Calculations on trilithium arsenide (Fm-3m, #225) with PBE (remark: without LO-TO splitting) yield a top zone-centre optical mode of 373 cm^-1.

Calculations on HfPbO2S (P4/mmm, #123) (7.5 GPa) with PBEsol yield a volumetric strain of -5.268 %.